Crystal; Case; Theory; Remark; Result
Ti(C2H5)F3* → Ti(C2H4)F3* + H* on the Al-terminated Al3Ti(110) surface; -; rev-vdW-DF2; the barrier may be too low, as DFT didn't follow the whole path; "C-H distance in the transition state (breaking bond) 1.55 Å; magnitude of the transition state's imaginary frequency (rigid slab) 560 cm-1; net Bader charge on the adsorbate in the transition state -1.66 e; zero-point correction to the forward barrier -0.12 eV"
CH3OH* dissociation to CH2OH* and H* on the Ru(0001) surface with 1.3 preadsorbed EtCp ligands per nm²; surface cell area 1.59 nm²; rev-vdW-DF2; -; "C-H distance in the transition state (breaking bond) 1.47 Å; magnitude of the transition state's imaginary frequency (rigid slab) 954 cm-1; net Bader charge on the adsorbate in the transition state -0.18 e; zero-point correction to the forward barrier -0.17 eV"
the reaction Ni(CH2CHCH2)2* → Ni(CH2CHCH2)(CH2CHCH)* + H* on Ni(111); -; rev-vdW-DF2; it probably has a faster way to split; "C-H distance in the transition state (breaking bond) 1.74 Å; magnitude of the transition state's imaginary frequency (rigid slab) 769 cm-1; net Bader charge on the adsorbate in the transition state -0.53 e; zero-point correction to the forward barrier -0.16 eV"
the reaction CH3CH2CO* + O* → CH3CHCO* + OH* on Co(0001); -; rev-vdW-DF2; -; "C-H distance in the transition state (breaking bond) 1.46 Å; H-O distance in the transition state (forming bond) 1.23 Å; magnitude of the transition state's imaginary frequency (rigid slab) 1432 cm-1; net Bader charge on the adsorbate in the transition state -1.40 e; zero-point correction to the forward barrier -0.17 eV"
surface reaction CCHC(C)O_ads → CCC(C)O_ads + H_ads on single-crystal Mo(321); -; rev-vdW-DF2; -; "C-H distance in the transition state (breaking bond) 1.61 Å; magnitude of the transition state's imaginary frequency (rigid slab) 939 cm-1; net Bader charge on the adsorbate in the transition state -2.69 e; zero-point correction to the forward barrier -0.15 eV"
reaction CH3C* → CH2C* + H* on Si-terminated ZrSi2(021) (axes c < a < b); -; rev-vdW-DF2; -; "C-H distance in the transition state (breaking bond) 1.46 Å; magnitude of the transition state's imaginary frequency (rigid slab) 923 cm-1; net Bader charge on the adsorbate in the transition state -1.52 e; zero-point correction to the forward barrier -0.14 eV"
CH3CHCH2(ads) → CH3CHCH(ads) + H(ads) on CoSi(100) with mixed Co/Si termination; -; rev-vdW-DF2; -; "C-H distance in the transition state (breaking bond) 1.42 Å; magnitude of the transition state's imaginary frequency (rigid slab) 474 cm-1; net Bader charge on the adsorbate in the transition state -0.74 e; zero-point correction to the forward barrier -0.14 eV"
surface reaction CH3CH2CH2C_ads → CH2CH2CH2C_ads + H_ads on single-crystal Ir(111); -; rev-vdW-DF2; -; "C-H distance in the transition state (breaking bond) 1.53 Å; magnitude of the transition state's imaginary frequency (rigid slab) 817 cm-1; net Bader charge on the adsorbate in the transition state -0.17 e; zero-point correction to the forward barrier -0.14 eV"
(CH3)3CN* → CH3C(CH2)(CH3)N* + H* on the Si-terminated TaSi2(10-12) surface; -; rev-vdW-DF2; the surface itself rearranges; "C-H distance in the transition state (breaking bond) 1.57 Å; magnitude of the transition state's imaginary frequency (rigid slab) 1031 cm-1; net Bader charge on the adsorbate in the transition state -1.67 e; zero-point correction to the forward barrier -0.18 eV"
the reaction CH2C(N)CH2O* → CH2C(N)CHO* + H* on Cu(111); -; rev-vdW-DF2; -; "C-H distance in the transition state (breaking bond) 1.58 Å; magnitude of the transition state's imaginary frequency (rigid slab) 842 cm-1; net Bader charge on the adsorbate in the transition state -1.27 e; zero-point correction to the forward barrier -0.20 eV"
reaction Rh(Me-amd)(CO)2* → Rh(CH3NC(CH3)NCH2)(CO)2* + H* on Al/Rh-terminated RhAl(110); Me-amd: N,N'-dimethylacetamidinate; rev-vdW-DF2; -; "C-H distance in the transition state (breaking bond) 2.00 Å; magnitude of the transition state's imaginary frequency (rigid slab) 394 cm-1; net Bader charge on the adsorbate in the transition state -0.62 e; zero-point correction to the forward barrier -0.19 eV"
CH(a) → C(a) + H(a) step on a NiSi2(111) slab with Si termination; -; rev-vdW-DF2; -; "C-H distance in the transition state (breaking bond) 1.95 Å; magnitude of the transition state's imaginary frequency (rigid slab) 727 cm-1; net Bader charge on the adsorbate in the transition state -1.98 e; zero-point correction to the forward barrier -0.15 eV"
the reaction Sc(Me-amd)* → Sc(CH3NC(CH3)NCH2)* + H* on Sc/Si-terminated ScSi(010) (axes c < a < b); Me-amd: N,N'-dimethylacetamidinate; rev-vdW-DF2; the barrier may be too low, as DFT didn't follow the whole path; "C-H distance in the transition state (breaking bond) 1.71 Å; magnitude of the transition state's imaginary frequency (rigid slab) 650 cm-1; net Bader charge on the adsorbate in the transition state -0.62 e; zero-point correction to the forward barrier -0.19 eV"
H atom transfer from adsorbed CHCHCHCHCHCH2CHC to the Al-terminated θ-CuAl2(001) surface, leaving CHCHCHCHCHCHCHC*; -; rev-vdW-DF2; -; "C-H distance in the transition state (breaking bond) 1.57 Å; magnitude of the transition state's imaginary frequency (rigid slab) 935 cm-1; net Bader charge on the adsorbate in the transition state -3.93 e; zero-point correction to the forward barrier -0.17 eV"
decomposition step of surface-bound cyclic CH(O)CH2CH2CHCHCH to cyclic CH(O)CH2CHCHCHCH plus adsorbed H on Rh(111); -; rev-vdW-DF2; -; "C-H distance in the transition state (breaking bond) 1.40 Å; magnitude of the transition state's imaginary frequency (rigid slab) 528 cm-1; net Bader charge on the adsorbate in the transition state -0.49 e; zero-point correction to the forward barrier -0.15 eV"
dissociation of adsorbed CH3CH(CH3)O into adsorbed CH3C(CH3)O and an adsorbed H atom on Al-terminated γ-TiAl(110); -; rev-vdW-DF2; -; "C-H distance in the transition state (breaking bond) 1.59 Å; magnitude of the transition state's imaginary frequency (rigid slab) 1064 cm-1; net Bader charge on the adsorbate in the transition state -1.64 e; zero-point correction to the forward barrier -0.18 eV"